{"formula": "ZnO", "sg": "F-43m", "measured": "ZnO (zincite, P63mc): formation enthalpy -348.3 kJ/mol (298 K)", "xc": "r²SCAN", "ΔHf [eV atom⁻¹]": -1.65}
{"formula": "Ni₃Cu₃Sn₂", "sg": "R3m, rhombohedral", "xc": "PET-OMat-S (machine-learned potential)", "elastic stiffness constant C11 [GPa]": 214.6, "elastic stiffness constant C12 [GPa]": 113.8, "elastic stiffness constant C13 [GPa]": 87.65, "elastic stiffness constant C33 [GPa]": 238.9, "elastic stiffness constant C44 [GPa]": 24.54}